Calculated properties

[r2SCAN meta-GGA] ZrTa4Mo5 (space group P4/mmm): elastic stiffness C11 = 339 GPa, elastic stiffness C12 = 163 GPa, elastic stiffness C13 = 149 GPa, elastic stiffness C33 = 330 GPa, elastic stiffness C44 = 43.1 GPa, elastic stiffness C66 = 43.4 GPa
[r2SCAN+U] CaNi2O4 (space group No. 15): elastic stiffness C44 = 61.2 GPa, elastic stiffness C55 = 59.3 GPa, elastic stiffness C66 = 76.5 GPa, elastic stiffness C15 = 8.2 GPa, elastic stiffness C25 = 10.1 GPa, elastic stiffness C35 = -9.5 GPa
[r2SCAN+rVV10] C14H20MnN2O10 (space group No. 2): elastic stiffness C24 = 3.2 GPa, elastic stiffness C25 = -1.6 GPa, elastic stiffness C26 = 1.2 GPa, elastic stiffness C34 = 6.7 GPa, elastic stiffness C35 = -1.5 GPa, elastic stiffness C36 = 0.9 GPa
[r2SCAN+U] perovskite GdMnO3: elastic stiffness C44 = 84.7 GPa, elastic stiffness C55 = 78.5 GPa, elastic stiffness C66 = 95.9 GPa
[r2SCAN meta-GGA] Zr2GaC MAX phase: elastic stiffness C11 = 282 GPa, elastic stiffness C12 = 73.1 GPa, elastic stiffness C13 = 71.8 GPa, elastic stiffness C33 = 236 GPa, elastic stiffness C44 = 88.1 GPa
[r2SCAN meta-GGA] PtGaO2 (space group No. 166): elastic stiffness C11 = 329 GPa, elastic stiffness C12 = 136 GPa, elastic stiffness C13 = 114 GPa, elastic stiffness C33 = 662 GPa, elastic stiffness C44 = 58.8 GPa, elastic stiffness C14 = 2.6 GPa
[r2SCAN meta-GGA] BaMg5Au2 (space group Immm): elastic stiffness C44 = 15.8 GPa, elastic stiffness C55 = 22.6 GPa, elastic stiffness C66 = 30.5 GPa
[r2SCAN meta-GGA] Cu3Nb2O8 (space group No. 2): elastic stiffness C24 = 21.6 GPa, elastic stiffness C25 = -20.8 GPa, elastic stiffness C26 = 20.1 GPa, elastic stiffness C34 = 9.6 GPa, elastic stiffness C35 = -33.4 GPa, elastic stiffness C36 = 8.4 GPa
[r2SCAN+U] CuNiF5 (space group No. 2): elastic stiffness C45 = -18.7 GPa, elastic stiffness C46 = -1.4 GPa, elastic stiffness C56 = 9.0 GPa
[r2SCAN meta-GGA] PdAu2Zn4 (space group No. 65): elastic stiffness C11 = 136 GPa, elastic stiffness C12 = 116 GPa, elastic stiffness C13 = 108 GPa, elastic stiffness C22 = 190 GPa, elastic stiffness C23 = 78.1 GPa, elastic stiffness C33 = 161 GPa
[r2SCAN meta-GGA] Ba3La2(CO3)5F2 (space group No. 12): elastic stiffness C11 = 151 GPa, elastic stiffness C12 = 41.6 GPa, elastic stiffness C13 = 45.6 GPa, elastic stiffness C22 = 146 GPa, elastic stiffness C23 = 50.4 GPa, elastic stiffness C33 = 97.1 GPa
[r2SCAN meta-GGA] Cs2SnGe3O9 (space group No. 176): elastic stiffness C11 = 121 GPa, elastic stiffness C12 = 34.4 GPa, elastic stiffness C13 = 50.3 GPa, elastic stiffness C33 = 154 GPa, elastic stiffness C44 = 36.5 GPa